[r2SCAN+rVV10] Ba5Ge3O (P4/ncc): shear modulus of elasticity = 18 GPa, elastic modulus = 43 GPa
[DFT-r2SCAN] CoLu3 (Pnma): shear modulus of elasticity = 23 GPa, elastic modulus = 61 GPa
[r2SCAN+rVV10] FeNiSb2TiZr (I212121): shear modulus of elasticity = 82 GPa, elastic modulus = 207 GPa
[DFT-r2SCAN] KBTeO5 (Pna21): shear modulus of elasticity = 89 GPa, elastic modulus = 216 GPa
[DFT-r2SCAN] CdH2O4Pt (C2/m): shear modulus of elasticity = 31 GPa, elastic modulus = 86 GPa
[DFT-r2SCAN] Cu3Li5NaSn3 (P3m1): shear modulus of elasticity = 28 GPa, elastic modulus = 69 GPa
[DFT-r2SCAN] Na3Bi2O6 (P2/c): shear modulus of elasticity = 27 GPa, elastic modulus = 71 GPa
[r2SCAN+U] O5TiW (C2): shear modulus of elasticity = 77 GPa, elastic modulus = 197 GPa